Computed values

r2SCAN predicts that MoNi$_{7}$ (P$\bar{6}$m2, no. 187) has a shear modulus of 87.9 GPa, a Young's modulus of 235 GPa, a Poisson ratio of 0.33, a density of 9.54 g/cm³, a hydrostatic bulk modulus of 236 GPa and a universal anisotropy index of 0.35.
r2SCAN gives Ag3IrF7 (Cm) a shear modulus of 8.0 GPa, a Young's modulus of 22.7 GPa, a Poisson ratio of 0.41, a density of 6.76 g/cm³, a hydrostatic bulk modulus of 40.5 GPa and a universal anisotropy index of 8.5.
r2SCAN+rVV10 gives NiSiSe$_{3}$ (C2/m, no. 12) a shear modulus of 14.1 GPa, a Young's modulus of 36.0 GPa, a Poisson ratio of 0.27, a density of 4.73 g/cm³, a hydrostatic bulk modulus of 19.9 GPa and a universal anisotropy index of 6.5.
r2SCAN gives Sr$_{3}$In$_{2}$Ge$_{3}$O$_{12}$ (Ia$\bar{3}$d, no. 230) a shear modulus of 61.2 GPa, a Young's modulus of 158 GPa, a Poisson ratio of 0.29, a density of 5.58 g/cm³, a hydrostatic bulk modulus of 126 GPa and a universal anisotropy index of 0.11.